{"formula": "Ba2AuAg3Sn4", "sg": "C222", "case": "Cs at the Ba position, 1 in 6", "xc": "rev-vdW-DF2", "electronic DOS in a window of about ±0.4 eV centered on the Fermi energy [states/eV per atom]": 0.485}
{"formula": "La2MnIr3Si4", "sg": "P-4m2", "xc": "GGA-PBEsol", "electronic DOS in a window of about ±0.4 eV centered on the Fermi energy [states/eV per atom]": 0.693, "near-EF spin polarization [%]": -14.33, "maximum site-projected spin moment [Bohr magnetons]": 2.243}
{"formula": "TaWMo4Al2", "sg": "R-3m", "xc": "GGA-PBEsol", "electronic DOS in a window of about ±0.4 eV centered on the Fermi energy [states/eV per atom]": 0.926}
{"formula": "In5P3As2", "sg": "C2/m", "case": "Ge at the P position (site 2 of 2), 1 in 9", "xc": "DFT-LDA", "electronic DOS in a window of about ±0.4 eV centered on the Fermi energy [states/eV per atom]": 0.481}